Computed values

According to DFT-r2SCAN, an In atom (bonded to 5 O at 2.04 to 2.27 Å) in amorphous InGaZnO4 generated with a cooling rate of 270 K/ps (defect-free, quenched sample 8) (remark: such values missed their lab check, which had only other elements; a learned potential made the glass) has a C_Q (e²qQ/h) of ¹¹⁵In of -277 MHz and an asymmetry parameter η of the electric field gradient tensor of 0.57.